Calculated properties

transition-state theory on optB88-vdW//r2SCAN+rVV10 gives the reaction O-H* + HfCpCl3 → O-HfCl3* + CpH (HfCpCl3 = trichloro(cyclopentadienyl)hafnium) at a full inhibitor layer of (dimethylamino)trimethylsilane (bound by SiMe3(NMe2) + H* → SiC3H9* + C2H7N; 2.5 per nm²) on amorphous HfO2 with 6.7×10¹⁴ OH/cm² (1.19 nm² cell, gas at 10 Pa) (remark: not checked against measurements; one patch of a glass that a learned potential made; with estimated vibrations) a common logarithm of the forward reaction rate coefficient (per second, from the adsorbed state) at 250 °C of -4.4.
transition-state theory on optB88-vdW//r2SCAN+rVV10 predicts that the reaction O-H* + Ta(NtBu)(NMe2)3 → O-Ta(NHtBu)(NMe2)3* (Ta(NtBu)(NMe2)3 = (tert-butylimido)tris(dimethylamido)tantalum) at a full inhibitor layer of (dimethylamino)trimethylsilane (bound by SiMe3(NMe2) + H* → SiC3H9* + C2H7N; 2.8 per nm²) on amorphous SiO2 with 4.1 OH per nm² (1.45 nm² cell, gas at 10 Pa) (remark: not checked against measurements; one patch of a glass that a learned potential made; the slab has a lower form; with estimated vibrations) has a common logarithm of the forward reaction rate coefficient (per second, from the adsorbed state) at 250 °C of -11.5.
transition-state theory on rev-vdW-DF2//r2SCAN+rVV10 gives the reaction HfCp(NMe2)3 → Hf(C5H5)(NMe2)2* + NMe2* (HfCp(NMe2)3 = (cyclopentadienyl)tris(dimethylamido)hafnium) at a full inhibitor layer of (dimethylamino)dimethyl(octyl)silane (bound by SiMe2(nOct)(NMe2) → SiC11H26N* + CH3*; 1.3 per nm²) on clean W(110) surface (1.48 nm² cell, gas at 10 Pa) (remark: not checked against measurements; an unconfirmed saddle; the inhibitors move aside, over an unknown barrier; with estimated vibrations) a common logarithm of the forward reaction rate coefficient (per second, from the adsorbed state) at 250 °C of -9.1.
transition-state theory on optB88-vdW//r2SCAN+rVV10 predicts that the reaction Ru(tmm)(CO)3 → C7H5O3Ru* + H* (by C-H scission; Ru(tmm)(CO)3 = tricarbonyl(trimethylenemethane)ruthenium) at a full inhibitor layer of butylphosphonic acid (bound by BuPO3H2 → PC4H10O3* + ½ H2; 5.4 per nm²) on clean Co(0001) surface (1.47 nm² cell, gas at 10 Pa) (remark: not checked against measurements; from a constrained structure, not a true saddle; the inhibitors move aside, over an unknown barrier; with estimated vibrations) has a common logarithm of the forward reaction rate coefficient (per second, from the adsorbed state) at 250 °C of -63.9.
transition-state theory on rev-vdW-DF2//r2SCAN+rVV10 predicts that the reaction [C8H18O3P]* + Ru(tmm)(CO)3 → [C8H18O3P]Ru(tmm)(CO)2* + CO (Ru(tmm)(CO)3 = tricarbonyl(trimethylenemethane)ruthenium) at a full inhibitor layer of octylphosphonic acid (bound by OctPO3H2 → PC8H18O3* + ½ H2; 5.4 per nm²) on clean Cu(111) surface (1.48 nm² cell, gas at 10 Pa) (remark: not checked against measurements; an inhibitor lifts off the surface, over an unknown barrier; from a constrained structure, not a true saddle; with estimated vibrations) has a common logarithm of the forward reaction rate coefficient (per second, from the adsorbed state) at 250 °C of -50.1.
transition-state theory on optB88-vdW//r2SCAN+rVV10 predicts that the reaction HfCp2Me2 → Hf(C5H5)Me2* + C5H5* (HfCp2Me2 = bis(cyclopentadienyl)dimethylhafnium) at a full inhibitor layer of 3-hexyne (bound by hexyne → C6H9* + ½ H2; 3.2 per nm²) on clean Ru(0001) surface (1.57 nm² cell, gas at 10 Pa) (remark: not checked against measurements; from a constrained structure, not a true saddle; with estimated vibrations) has a common logarithm of the forward reaction rate coefficient (per second, from the adsorbed state) at 250 °C of -27.2.
transition-state theory on HSE06-D3(BJ)//r2SCAN+rVV10 gives the reaction Ru(EtCp)* + H2 → RuH* + EtCpH on amorphous Si3N4 with 4.3 NH2 and 4.3 NH per nm², carrying the product of N-H* + Ru(EtCp)(NC4H4) → N-Ru(EtCp)* + pyrrole (1.16 nm² cell, gas at 10 Pa) (remark: not checked against measurements; a lower path may exist; its edge-sharing tetrahedra may be unusually reactive; one patch of a glass that a learned potential made; the precursor's own reaction is doubtful; the saddle covers only part of the step; the slab has a lower form; with estimated vibrations) a common logarithm of the forward reaction rate coefficient (per second, from the adsorbed state) at 250 °C of 1.5.
transition-state theory on optB88-vdW//r2SCAN+rVV10 predicts that the reaction Si2Cl6 → Si(SiCl3)Cl2* + Cl* at a full inhibitor layer of butanethiol (bound by BuSH → C4H9S* + ½ H2; 5.6 per nm²) on clean (100) surface of TiN (1.78 nm² cell, gas at 10 Pa) (remark: not checked against measurements; from a constrained structure, not a true saddle; the reference layer relaxed to a lower form; with estimated vibrations) has a common logarithm of the forward reaction rate coefficient (per second, from the adsorbed state) at 400 °C of -14.8.
transition-state theory on optB88-vdW//r2SCAN+rVV10 predicts that the reaction Ru(tmm)(CO)3 → Ru(tmm)(CO)2* + CO* (Ru(tmm)(CO)3 = tricarbonyl(trimethylenemethane)ruthenium) at a full inhibitor layer of acetic acid (bound by AcOH → C2H3O* + O* + ½ H2; 3.9 per nm²), less one molecule per cell, on bare Mo(110) (1.54 nm² cell, gas at 10 Pa) (remark: not checked against measurements; from a constrained structure, not a true saddle; the inhibitors move aside, over an unknown barrier; the top is only an upper limit; the top may be a constrained point on the way into the layer; with estimated vibrations) has a common logarithm of the forward reaction rate coefficient (per second, from the adsorbed state) at 250 °C of -0.9.
transition-state theory on rev-vdW-DF2//r2SCAN+rVV10 gives the reaction Si3H8 → SiH(SiH3)2* + H* (with one of the surface's OH pulled off it and onto the Si in the product's settled form, so that the unit has no bond to the surface) on amorphous Al2O3 with 7.2×10¹⁴ OH/cm² (1.11 nm² cell, gas at 10 Pa) (remark: this method missed its lab check on sticking probabilities; a higher saddle may lie on the way; includes a surface proton's move; one patch of a glass that a learned potential made; the slab has a lower form; with estimated vibrations) a common logarithm of the forward reaction rate coefficient (per second, from the adsorbed state) at 250 °C of -2.3.